tetragonal SrLa₂Zn (space group P4mm); r2SCAN; Sr-site Vzz -3.23 ×10²¹ V/m²; electric field gradient asymmetry η at the strontium nucleus 0.16; absolute value of eQV_zz/h at the strontium nucleus 23.8 MHz; max. NQR freq. (Sr) 3.97 MHz; Zn-site Vzz -0.84 ×10²¹ V/m²; electric field gradient asymmetry η at the zinc nucleus 0.12
pyrite-type ruthenium(IV) sulfide, based on the r2SCAN crystal structure; G0W0 from r2SCAN, plus r2SCAN's shift by spin-orbit coupling; calculated band-gap energy 1.20 eV; vs observed: band gap = 1.3 eV (pyrite, indirect, approximate, optical absorption)
tetragonal Zr₂Fe₂Ir₂GaAl (space group P-4m2), 193Ir Mössbauer spectrum; r2SCAN; electric quadrupole splitting at the iridium nucleus -0.30 mm/s; Ir-site Vzz -1.94 ×10²¹ V/m²; electric field gradient asymmetry η at the iridium nucleus 0.31
Ba3Ta2S8 (space group P2/m), electrons; HSE06 + SOC; 600 K Seebeck coefficient when doped to 1e+21 carriers per cubic centimeter -18 uV/K
tetragonal Ta₂NiIr (space group P4/mmm); r2SCAN; electric field gradient asymmetry η at the tantalum nucleus 0.68
Ge4SiS6 (space group Cc), holes; HSE06 + SOC; 300 K Seebeck coefficient when doped to 1e+21 carriers per cubic centimeter 53 uV/K
hexagonal Ba₂NiAuAs₂ (space group P-6m2), 197Au Mössbauer spectrum; r2SCAN+rVV10; electric quadrupole splitting at the gold nucleus 4.81 mm/s; Au-site Vzz 45.4 ×10²¹ V/m²; electric field gradient asymmetry η at the gold nucleus 0.00
orthorhombic Ca₅Sb₂As (space group Pnma); r2SCAN+rVV10; magnetic moment per atom 0.00 μB per atom